## Cr2Mn3(102) surface (I4/mmm)
r2SCAN+rVV10 results
work function: 3.9 eV

## ZrTiCrMn3(11-20) surface (P63mc)
r2SCAN results
work function: 4.0 eV

## Zr4Ru (I4/m), (121) surface
r2SCAN results
work function: 4.0 eV

## ZrNbFe2Ru2Sn2(112) surface (P-4m2)
r2SCAN+rVV10 results
work function: 4.4 eV

## Ca2CrH6(331) surface (Fm-3m)
r2SCAN results
work function: 2.2 eV

## Nb12MoSn3(101) surface (Pmmm)
r2SCAN results
work function: 4.2 eV

## Cu3GaTe4(102) surface (I-42m)
r2SCAN+rVV10 results
work function: 5.3 eV

## LaYCo2Ru2(110) surface (P-4m2)
PBEsol results
work function: 3.4 eV

## Mn2Cu3Ga(01-15) surface (R-3m)
r2SCAN results
work function: 4.4 eV

## LuRu (Pm-3m), (111) surface
r2SCAN results
work function: 3.7 eV

## full-Heusler Co2FeGe(331) surface
r2SCAN results
work function: 4.3 eV

## Ti2Mn3Al(10-12) surface (P63/mmc), treated as non-magnetic
PBEsol results
work function: 4.1 eV